Computed values

At the r2SCAN+rVV10 level, cubic Zn4Te3Se (P-43m) shows a shear modulus μ of 26.0 GPa, a modulus of elasticity of 67.5 GPa, a Poisson's ratio of 0.30, a crystallographic density Dx of 5.63 g/cc, a bulk modulus of elasticity of 55.3 GPa and a universal anisotropy index A^U of 0.73.